compound	case	method	remark	log10 θ_mol,eq (fractional, non-reactive) at 250 °C
amorphous SiO2 with 4.1 OH/nm²	GaCl3 adsorbed on a full inhibitor layer of (dimethylamino)trimethylsilane (bound by SiMe3(NMe2) + H* → SiC3H9* + C2H7N; 2.8 per nm²), less one molecule per cell,, A = 1.45 nm², P = 10 Pa	transition-state theory on optB88-vdW//r²SCAN+rVV10	not checked against measurements; one patch of a glass that a learned potential made; the slab has a lower form; with estimated vibrations	-3.2